DFT results

r²SCAN+rVV10 gives Co2NbMoS6 in P-3m1 a formation energy of -0.86 eV per atom.
DFT (r2SCAN) gives CoGa2Al in Cmcm a formation energy of -0.18 eV per atom.
r²SCAN+U+rVV10 gives V2OCl4 in P-1 a formation energy of -1.62 eV per atom.
r²SCAN+U gives Gd3TiO6 in Ia-3 a formation energy of -3.60 eV per atom.
DFT (r2SCAN) predicts that Cu2Mo2O5 in C2/m has a formation energy of -1.43 eV per atom.
DFT (r2SCAN) gives Ta4CuC in Cm a formation energy of -0.30 eV per atom.
DFT (r2SCAN) predicts that W5AuBi in P4mm has a formation energy of 0.05 eV per atom.
r²SCAN+rVV10 predicts that MgTe in P63/mmc has a formation energy of -1.00 eV per atom. In the lab, MgTe (phase not stated) shows a formation enthalpy of -50 kcal/mol (298 K).
r²SCAN+rVV10 predicts that Ga4SnSb2Te in I-42m has a formation energy of -0.19 eV per atom.
r²SCAN+rVV10 predicts that BaW2O7 in P21/c has a formation energy of -2.68 eV per atom.
r²SCAN+U predicts that FeP2O7 in P21 has a formation energy of -2.06 eV per atom.
DFT (r2SCAN) gives Mn3BSb in Pm-3m a formation energy of -0.10 eV per atom.
HSE06+D3 gives ScSn2SbS6 in P-1 a formation energy of -0.80 eV per atom.
r²SCAN+rVV10 gives Co2GeTe5 in Pbam a formation energy of -0.15 eV per atom.
DFT (r2SCAN) predicts that Rh2PdSi3 in P-62m has a formation energy of -0.58 eV per atom.
r²SCAN+U+rVV10 gives NiFe2Cl6 in I-42d a formation energy of -1.15 eV per atom.